When Si(OH)$_3$–OSi(OH)$_2$F + H2O (aqueous Si–O cleavage, SiO$_2$ cluster model) (3 further explicit waters, in pure water, associative path) is calculated with ωB97M-V/C-PCM//B3LYP-D4 (remark: this method missed its lab check; the change with temperature is unreliable), the log10 of the Eyring rate constant per bond (s⁻¹) in pure water at 80 °C is -1.5 and the log10 of the Eyring rate constant per bond (s⁻¹) in pure water at 160 °C is -0.8.
When the aqueous cleavage of the Si-Si bond of SiH(NH2)2-SiH3 (a cluster model of silicon-rich nitride) by F⁻ (3 further explicit waters, etchant at 1 mol/L, associative path) is calculated with ωB97M-V/C-PCM//B3LYP-D4 (remark: this method missed its lab check; the change with temperature is unreliable), the log10 of the per-bond transition state theory rate in s⁻¹ at 80 °C in 1 M etchant is 3.6.
When aqueous-phase scission of the indium–nitrogen bond in In(NH$_2$)$_2$(NH$_3$)-NHIn(NH$_2$)$_2$(NH$_3$) (a molecular model for InN) by the F⁻ ion (3 further explicit waters, etchant at 1 mol/L, a path on which the metal first binds the new group) is calculated with PBE0-D3(BJ)/SMD//B3LYP-D4 (remark: this method missed its lab check; the change with temperature is unreliable; the metal has fewer neighbors than in many solids, so may react far more easily than its film; the metal may hold too few waters; ωB97M-V's barriers on metals are below measured ones; forms with a further bridge, which can be much lower, were left out), the log10 of the per-bond transition state theory rate in s⁻¹ at 80 °C in 1 M etchant is 5.1.
We ran DLPNO-CCSD(T)/CBS//B3LYP-D4 plus ωB97M-V/SMD solvation on the Si(SiH$_3$)$_3$-H + H$_2$O$_2$ reaction (aqueous Si-H oxidation, cluster model of Si) (3 further explicit waters, etchant at 1 mol/L, one-step oxidation) (remark: this method missed its lab check; the change with temperature is unreliable) and found that its log10 of the per-bond transition state theory rate in s⁻¹ at 80 °C in 1 M etchant is -11.0.
When solution-phase oxidation of the Ge-Ge linkage of Ge(GeH$_3$)$_2$(OH)-GeH$_3$ (a molecular cluster representing germanium) by H$_2$O$_2$ together with F⁻ in water (3 further explicit waters, etchant at 1 mol/L, its parts already together, multistep oxidation) is calculated with PBE0-D3(BJ)/SMD//B3LYP-D4 (remark: this method missed its lab check; the change with temperature is unreliable; ωB97M-V's barriers for Ge and SiGe are far above those from measured etch rates), the log10 of the reaction rate per bond in 1/s from the Eyring equation at 80 °C with the preassociated etchant complex at 1 M is -5.3.
When the aqueous cleavage of the Si-O bond of SiF3-OHf(OH)3 (a cluster model of a silicate of Hf) by HF (3 further explicit waters, etchant at 1 mol/L, associative path) is calculated with ωB97M-V/C-PCM//B3LYP-D4 (remark: this method missed its lab check; the change with temperature is unreliable; the metal has fewer neighbors than in many solids, so may react far more easily than its film; the metal may hold too few waters; forms with a further bridge, which can be much lower, were left out), the log10 of the per-bond transition state theory rate in s⁻¹ at 80 °C in 1 M etchant is 7.2.
When the breaking of the Ga-As bond in a cluster model of GaAs, GaCl$_2$(H$_2$O)-AsH$_2$, on reaction with HBr in the aqueous phase (3 further explicit waters, etchant at 1 mol/L, its parts already together, a path on which the metal first binds the new group) is calculated with PBE0-D3(BJ)/SMD//B3LYP-D4 (remark: this method missed its lab check; the change with temperature is unreliable; the metal has fewer neighbors than in many solids, so may react far more easily than its film; the metal may hold too few waters; ωB97M-V's barriers on metals are below measured ones), the log10 of the reaction rate per bond in 1/s from the Eyring equation at 80 °C with the preassociated etchant complex at 1 M is 6.0.
We ran LC-ωPBE-D3(BJ)/SMD//B3LYP-D4 on Ge–Ge oxidation in Ge(OH)$_2$F–GeH$_3$ (Ge cluster model) by CH3CO3H(aq) (3 further explicit waters, etchant at 1 mol/L, multistep oxidation) (remark: this method missed its lab check; the change with temperature is unreliable; ωB97M-V's barriers for Ge and SiGe are far above those from measured etch rates) and found that its log10 of the per-bond transition state theory rate in s⁻¹ at 80 °C in 1 M etchant is -8.4.
We ran ωB97M-V/SMD//B3LYP-D4 on Ga–P bond oxidation in GaCl$_2$(H$_2$O)-PH$_2$ (GaP cluster model) by aqueous H$_2$O$_2$ (3 further explicit waters, etchant at 1 mol/L, multistep oxidation) (remark: this method missed its lab check; B3LYP-D4 and ωB97M-V disagree, so the saddle may be misplaced; probably too high, as this functional overestimates saddles with a long O-O bond; the metal has fewer neighbors than in many solids, so may react far more easily than its film; the metal may hold too few waters; ωB97M-V's barriers on metals are below measured ones) and found that its log10 of the per-bond transition state theory rate in s⁻¹ at 25 °C in 1 M etchant is -4.9.
When Si-N bond breaking by H2O (H3PO4-assisted, aqueous, Si3N4 cluster model SiF3-NHSi(OH)3) (associative pathway, 3 additional explicit waters, etchant concentration 1 mol/L) is calculated with ωB97M-V/C-PCM//B3LYP-D4 (remark: this method missed its lab check; the change with temperature is unreliable; ωB97M-V's Si-N barriers are far below those from measured etch rates), the log10 of the per-bond transition state theory rate in s⁻¹ at 80 °C in 1 M etchant is 4.4 and the log10 of the per-bond transition state theory rate in s⁻¹ at 160 °C in 1 M etchant is 4.9.
We ran r2SCAN-D4/SMD//B3LYP-D4 on Ga-O scission by HO$_2$⁻(aq) (no O-O scission in the anion, Ga$_2$O$_3$ modeled as the cluster Ga(OH)$_2$(H$_2$O)-OGa(OH)$_2$(H$_2$O)) (3 further explicit waters, etchant at 1 mol/L, a path on which the metal first binds the new group) (remark: this method missed its lab check; the change with temperature is unreliable; the metal has fewer neighbors than in many solids, so may react far more easily than its film; the metal may hold too few waters; ωB97M-V's barriers on metals are below measured ones; forms with a further bridge, which can be much lower, were left out) and found that its log10 of the per-bond transition state theory rate in s⁻¹ at 80 °C in 1 M etchant is 7.6.
When the aqueous oxidation of the Si-Ge bond of Si(OH)-Ge at a corner of a ten-atom cage cut from silicon and capped with H, as on a (111) face, with Si elsewhere (a cluster model of SiGe) by HO2⁻ (3 further explicit waters, etchant at 1 mol/L, multistep oxidation) is calculated with ωB97M-V/C-PCM//B3LYP-D4 (remark: this method missed its lab check; the change with temperature is unreliable; ωB97M-V's barriers for Ge and SiGe are far above those from measured etch rates), the log10 of the per-bond transition state theory rate in s⁻¹ at 80 °C in 1 M etchant is 6.6.